Calculated properties

Crystal  Symmetry  Case  Functional  Result  measured
Hg4BeSe5  I-4  -  HSEsol  cell volume per atom 25.4 Å^3/atom  -
TiO2  C2/m  -  r2SCAN+U  ρ_calc 4.01 g/cc; decomposition energy (negative if stable) 45 meV atom⁻¹  TiO2 (rutile, P42/mnm): density 4.25 g/cm³
NbTe2Se2  C2/c  -  r2SCAN+rVV10  E_form -0.49 eV atom⁻¹  -
La3Ga14Pb2  I4/mmm  (001) surface  the study of adsorption in HSE06 (starting from r2SCAN's structures)  O adsorption energy (HSE06) 0.89 eV  -